DFT results

| compound | symmetry | theory | result |
|---|---|---|---|
| Au1 Ga1 I4 | I-4, No. 82 | M06-SX | theoretical band gap 3.16 eV |
| ordered Zr0.75Hf0.25Si | Pm, No. 6 | DFT-HSE06 | volume 17.4 Å³ per atom |